r2SCAN+rVV10//rev-vdW-DF2 run on reaction cyclo[CCCHCHCH]* → CCHCHCHC* on Mo(110) precovered with 10.7 O per nm², surface cell area 1.12 nm² (remark: not checked against measurements; the layer rearranges into a higher form than its reference, and a lower one may exist; the layer has a lower arrangement that the search missed) finished: reaction energy with each species adsorbed separately = -0.49 eV
RPBE//rev-vdW-DF2 run on reaction cyclo[CH(SiCl3)CHCHCHCH]* → (Cp)* + SiCl3* on Si-terminated TaSi2(10-12) (remark: not checked against measurements) finished: reaction energy with each species adsorbed separately = -0.12 eV
RPBE//rev-vdW-DF2 run on reaction Ru(tmm)(CO)* → Ru(tmm)* + CO* on Ru(10-11), tmm: trimethylenemethane (remark: this method puts whole depositions too far uphill) finished: reaction energy with each species adsorbed separately = -0.12 eV
optB88-vdW//rev-vdW-DF2 run on the reaction Cu(cyclo[CCHCHCHCH])* → Cu* + cyclo[CCHCHCHCH]* on Al-terminated θ-CuAl2(001) (remark: this method puts whole depositions too far uphill; the surface itself rearranges) finished: reaction energy with each species adsorbed separately = -0.09 eV